Simulation summary

clean monoclinic HfO2(-111) surface, surface O atom (bonded to 2 Hf, and to C of the adsorbate; level with the adsorbate-free surface's top heavy atom) beside intact adsorbed CO2, coverage 0.76 × 10¹⁴ cm⁻² / r2SCAN ΔSCF on r2SCAN+rVV10 geometries (remark: its lab check passed, but had no case like this) / O 1s core-level binding energy (CLBE, from the surface's pre-adsorption vacuum level, aligned to one measured peak): 537.14 eV / ΔBE(O 1s) vs. the substrate peak: 1.66 eV / initial-state O 1s chemical shift referenced to the substrate signal: 0.79 eV / final-state contribution to the O 1s core-level shift relative to the substrate peak: 0.87 eV
N on O's site in amorphous In-Zn oxide (In:Zn = 1:1) / DD-PBE0 (remark: a learned potential made the glass; not checked against measurements, and a related check on crystals missed; a single hole may be bound too weakly) / site-to-site variation (standard deviation) of the +1/0 defect level: 0.43 eV / site-to-site variation (standard deviation) of the 0/-1 defect level: 0.27 eV / σ[ε(+1/0) − EV] over sites: 0.46 eV / σ[ε(0/-1) − EV] over sites: 0.31 eV
non-crystalline Ga-Zn oxide of metal composition Ga:Zn = 1:2, Zn atom (neighbours O at 1.91, 1.92 and 1.95 Å; H at 1.66 Å; nearest metal Zn at 2.81 Å; 1.66 Å from the defect) at an O vacancy holding two H (charge 0; as two H on metals; the missing O was bonded to 2 Ga and 1 Zn; nearest metals Ga at 1.8 Å, Zn at 2.0 Å, Zn at 2.5 Å, Zn at 2.6 Å and Zn at 3.5 Å) / HSE06 ΔSCF on r2SCAN geometries (remark: not checked against measurements; a learned potential made the glass; includes a lasting rearrangement of the glass) / XPS chemical shift ΔEb of the Zn 2p level relative to its mean in the defect-free film: -0.34 eV
non-crystalline In-Zn oxide of metal composition In:Zn = 1:2, O atom (bonded to 2 In and 2 Zn; 2.99 Å from the defect) at an O vacancy holding two H (charge +2; as one H on metal and a hydroxyl; the missing O was bonded to 2 In and 2 Zn; nearest metals Zn at 2.0 Å, In at 2.1 Å, In at 2.6 Å, Zn at 3.0 Å and Zn at 3.0 Å) / LAK on r2SCAN geometries (remark: such values missed their lab check; a learned potential made the glass) / ¹⁷O quadrupolar coupling constant C_Q: -3.41 MHz
a-SiO2 functionalized with OH at 4.1 groups/nm², Cl atom (bonded to Ta; Cl-Ta 2.33 Å; one of 4 alike) of intact adsorbed TaCl5, coverage 0.69 × 10¹⁴ cm⁻² / r2SCAN ΔSCF on r2SCAN+rVV10 geometries (remark: not checked against measurements; one small patch, and a learned potential made the glass; the surface is metastable, as it has a lower form) / Cl 2p3/2 core-level shift relative to Cl bonded to Ta in gas-phase TaCl5 (heavy-atom neighbor at 2.27 Å): -1.73 eV / initial-state part of the Cl 2p3/2 shift (relative to Cl bonded to Ta in gaseous TaCl5, 2.27 Å from its heavy neighbour): -1.04 eV / final-state (screening) part of the Cl 2p3/2 shift (relative to Cl bonded to Ta in gaseous TaCl5, 2.27 Å from its heavy neighbour): -0.69 eV
one Si atom occupying the Co lattice site 0.1 Å below the Co/Si-terminated (100) face of CoSi / r2SCAN+rVV10 on rescaled rev-vdW-DF2 geometries (remark: the same calculation in rev-vdW-DF2 missed its lab check on pure metals; the slab may have a lower magnetic state; run without spin, though it may be magnetic) / E_seg (vs. equivalent site 4.3 Å deep, negative when this site is preferred): -2.20 eV
elementary step SiHN(CH3)2* + * → N(CH3)2* + SiH* on Si-terminated NbSi2(10-12) / rev-vdW-DF2 (remark: this method missed its lab check; the barrier may be too low, as DFT didn't follow the whole path) / intrinsic activation energy of the surface step, from the adsorbed reactant: 0.30 eV
P42/nmc Y:ZrO2 (12.5% Y on the cation sublattice, 3.12% compensating V_O on the O sublattice, dopants filling adjacent (010) cation planes in sequence, indexed in the polar-phase cell), Zr28Y4O62 cell at its equilibrium lattice parameters / HSE06 (remark: the same calculation in r2SCAN+rVV10 missed its lab check; the tetragonal cell is distorted, and is tetragonal only on average) / average clamped static dielectric constant: 28.9 / minimum principal value of the static relative permittivity tensor at fixed strain: 24.0 / intermediate principal static dielectric constant at constant strain: 30.2 / ε_max^S (static, largest principal value): 32.6
rutile titanium dioxide (space group P42/mnm), In on the Ti site / DD-RSH-CAM (remark: a lower state may be missing; a further charge may be stable; this method missed its lab check) / max. stable charge state q: 1 e / lowest thermodynamically stable charge state: -1 e
layered hexagonal ZnO alloyed with Mg (33.3% of the cation sublattice), flat layers imposed, epitaxially strained to the (0001) plane of the wurtzite phase at +3% biaxial strain, single Zn32Mg16O48 SQS / r2SCAN (remark: not checked against measurements) / unit-cell parameter a: 3.344 Å / c-axis lattice constant: 4.514 Å
gas-phase adduct of TiF4 with SiH3N(CH3)2 preceding ligand exchange to Ti(N(CH3)2)F3 and SiH3F, in the singlet electronic state / ωB97M-V//ωB97X-D3(BJ) (remark: not checked against measurements) / relative enthalpy ΔH at 298 K (isolated reactants taken as zero): -67.7 kJ mol⁻¹
the gas-phase reaction AlH2(iPr-amd) → AlH2(CH3) + CH3CH(CH3)NCNCH(CH3)CH3, iPr-amd: N,N'-diisopropylacetamidinate / ωB97M(2)//PBE0-D3(BJ) (remark: not checked against measurements) / 298 K enthalpy of reaction: 269.4 kJ mol⁻¹
free pair of neutral scandium and rubidium atoms, b = 0 trajectory on the lowest electronic state found, as a function of relative translational energy / scalar-relativistic Hartree-Fock (remark: not checked against measurements) / turning-point distance for a collision energy of 1 eV: 2.975 Å / turning-point distance for a collision energy of 3 eV: 2.339 Å / turning-point distance for a collision energy of 10 eV: 1.826 Å / turning-point distance for a collision energy of 30 eV: 1.461 Å / turning-point distance for a collision energy of 100 eV: 1.096 Å / turning-point distance for a collision energy of 300 eV: 0.820 Å
magnesium- and zirconium-codoped wurtzite GaN, with 16.7% and 16.7% of cation sites occupied, respectively, (0001) epitaxial film, -2% biaxial strain, alloy modeled by one Ga32Mg8Zr8N48 SQS / LDA (remark: not checked against measurements) / unit-cell parameter a: 3.195 Å / c-axis lattice constant: 5.261 Å
reaction SiOH* → OH* + Si* on Si-terminated tetragonal MoSi2(112) / harmonic transition-state theory on rev-vdW-DF2 (remark: this method missed its lab check on barriers) / log10 of the backward rate constant in site⁻¹ s⁻¹ at 300 °C and unit coverages: 2.2
Ru(0001), with a full layer of H in fcc hollows, C atom (in C10H31N5Ta, which has no bond to the surface; bonded to 3 H and N; one of 10 alike) of reacted Ta(NMe2)5 (turned into C10H31N5Ta (with H from the slab, with no bond to the surface)), coverage 0.99 per nm² / RPBE ΔSCF on r2SCAN+rVV10 geometries (remark: not checked against measurements; other products may be lower; the hole is probably overscreened in this small cell; a charge-transfer final state, so the main line may lie higher) / C 1s binding energy plus the adsorbate-free surface's work function, minus the 1s binding energy of C bonded to 3 H and N in gas-phase Ta(NMe2)5: 0.59 eV